Calculated properties

* RbNa$_2$AgO$_2$ (Pnnm): r²SCAN average Rb Bader charge 0.77 e, average Na Bader charge 0.85 e, average Ag Bader charge 0.21 e, average O Bader charge -1.34 e
* K$_3$Na$_2$I$_5$ (Immm): r2SCAN+rVV10 ΔE(VB1–VB2) 0.00 eV
* RbSc(AsO4)F (Pna21): r²SCAN electron effective mass m$_e$* along the b direction 0.64 m₀, electron m* (∥ c) 0.68 m₀, electron effective mass along a 0.75 m₀
* Sc$_5$Ti$_3$N$_8$ (R$\bar{3}$m): r²SCAN rigidity modulus 187 GPa, tensile modulus 447 GPa, ν 0.19, D$_{calc}$ 4.73 g/cm3, bulk modulus 243 GPa, elastic anisotropy index Aᵁ 0.00
* Ag$_4$Sb$_3$Se$_8$ (R$\bar{3}$m): r2SCAN+rVV10 shortest Ag–Se bond length 2.53 angstrom, NN Ag–Ag separation 2.75 angstrom, shortest Sb–Se bond length 2.81 angstrom
* Li$_3$Pa$_2$ZrSe$_6$ (C2/m): HSE06 theoretical smallest direct gap 0.35 eV
* Sr$_2$LaYSe$_4$ (P2/m): r2SCAN+rVV10 theoretical E$_{gap}$ 0.00 eV
* BiIrSe (P2$_1$3): r²SCAN theoretical E$_{gap}$ 0.80 eV
* CuNpF6 (I4/m): r²SCAN electron band mass 4.60 m₀
* C$_2$H$_3$N$_3$O$_4$SZn (P$\bar{1}$): r2SCAN+rVV10 ∂E$_g$/∂p -32.5 meV/GPa, theoretical bandgap volume deformation potential α$_V$ 0.84 eV, theoretical logarithmic volume derivative of the minimum direct bandgap 0.88 eV, bulk modulus 25.8 GPa
* BaCr$_6$S$_8$ (R$\bar{3}$): r²SCAN formation energy from the elements -1.15 eV/atom
* HfZr$_3$O$_8$ (P$\bar{1}$): r²SCAN K$_0$ 193 GPa
* ThCoC2 (Amm2): r²SCAN ρλ along the worst axis 24.9 ×10⁻¹⁶ Ω m²
* Cm$_2$Tl$_3$Pb$_3$ (Pmmm): r²SCAN minimum Cm–Pb interatomic distance 3.39 angstrom, minimum Cm–Tl interatomic distance 3.40 angstrom, shortest Tl–Pb bond length 3.40 angstrom
* CaAu$_2$GaAl (P4/nmm): r²SCAN absorption cross section per unit volume of a small sphere in water from 400 to 700 nm 23 μm²/μm³, absorption cross section per unit volume of a small sphere in water from 700 to 1350 nm 3.5 μm²/μm³
* C$_4$H$_6$Cl$_2$N$_2$OV (P$\bar{1}$): r2SCAN+rVV10 theoretical smallest direct gap 2.18 eV
* CaLaIn$_6$ (P4/mmm): r²SCAN CIE 1976 lightness 91, CIELAB a* -2, b* 4, chroma C* 4
* Ni$_5$Zn (Cmmm): r²SCAN Bader volume averaged over Ni sites 10.9 Å³, Bader volume averaged over Zn sites 10.4 Å³
* Na$_2$AlBr$_5$ (Cmcm): r2SCAN+rVV10 shifted to the HSE06 gap long-wavelength index of refraction 1.76, electronic part of the relative permittivity (ε$_{el}$) 3.09, refractive index at a wavelength of 589 nm 1.80, long-wavelength birefringence 0.020, 589 nm birefringence 0.023, ν$_d$ 29
* GeVI4 (C2/m): r2SCAN+U+rVV10 4s orbital population per Ge atom (occupied states) 2.0, mean energy of the filled germanium 4s states measured from the valence band edge -6.95 eV, 4p orbital population per Ge atom (occupied states) 1.9, 3d orbital population per V atom (occupied states) 3.7, mean energy of the filled vanadium 3d states measured from the valence band edge -1.26 eV, 5p orbital population per I atom (occupied states) 5.3
* C$_{12}$H$_{10}$Cl$_2$CsN$_2$O$_4$ (P$\bar{1}$): r2SCAN+rVV10 ∂E$_g$/∂p -76.8 meV/GPa, theoretical bandgap volume deformation potential α$_V$ 0.96 eV, theoretical logarithmic volume derivative of the minimum direct bandgap 0.88 eV, bulk modulus 12.5 GPa
* VFe$_4$Au (F$\bar{4}$3m): r²SCAN 3d orbital population per V atom (occupied states) 3.9, centroid of the occupied V 3d PDOS (E$_F$ = 0) -1.82 eV, 3d orbital population per Fe atom (occupied states) 6.8, centroid of the occupied Fe 3d PDOS (E$_F$ = 0) -2.61 eV, 5d orbital population per Au atom (occupied states) 9.6, centroid of the occupied Au 5d PDOS (E$_F$ = 0) -5.33 eV
* ZnAl (R-3m): r²SCAN average Zn Bader charge -0.19 e, average Al Bader charge 0.19 e
* Fe$_{12}$P$_5$ (R32): r²SCAN shortest Fe–P bond length 2.22 angstrom, NN Fe–Fe separation 2.42 angstrom
* Ag5BiF8 (I-4): r²SCAN D$_{calc}$ 7.62 g/cm3
* Nb2V3As2 (C2/m): r²SCAN 4d orbital population per Nb atom (occupied states) 4.4, centroid of the occupied Nb 4d PDOS (E$_F$ = 0) -2.43 eV, 3d orbital population per V atom (occupied states) 4.0, centroid of the occupied V 3d PDOS (E$_F$ = 0) -1.90 eV, 4s orbital population per As atom (occupied states) 1.5, centroid of the occupied As 4s PDOS (E$_F$ = 0) -12.67 eV
* MgCdP$_2$O$_7$ (C2): r2SCAN shifted to the HSE06 gap index of refraction at 589 nm for light polarized 20° from the c-axis 1.66, n (E ∥ b, λ = 589 nm) 1.69, refractive index for 589 nm light polarised at an angle of 32° to the a-axis 1.69
* C$_9$H$_{15}$NO (P2$_1$): r2SCAN+rVV10 energy above the ground-state hull 75 meV atom⁻¹, energy of cohesion 4.54 eV/atom, D$_{calc}$ 1.24 g/cm3
* Sc$_2$NiAs (Amm2): r²SCAN 3d orbital population per Sc atom (occupied states) 1.9, centroid of the occupied Sc 3d PDOS (E$_F$ = 0) -2.25 eV, 3d orbital population per Ni atom (occupied states) 8.9, centroid of the occupied Ni 3d PDOS (E$_F$ = 0) -2.10 eV, 4s orbital population per As atom (occupied states) 1.6, centroid of the occupied As 4s PDOS (E$_F$ = 0) -11.96 eV
* RuRhPt (Pmmn): r²SCAN optical dielectric constant (real part, 633 nm) -34, absorptive part ε$_2$ of the complex permittivity for 633 nm light 37
* Sc$_3$CuSi$_2$ (Pnma): r²SCAN Drude plasma energy ħΩ_p 1.87 eV, root-mean-square Fermi velocity 2.09 ×10⁵ m/s, resistivity–mean free path product (ρλ) 31.1 ×10⁻¹⁶ Ω m², plasma frequency along the direction where it is lowest 1.78 eV, maximum Drude plasma frequency 1.93 eV, ρλ along the most favorable axis 26.8 ×10⁻¹⁶ Ω m²
* SrPtH$_2$Cl$_8$ (P$\bar{1}$): HSE06 theoretical E$_{gap}$ 3.05 eV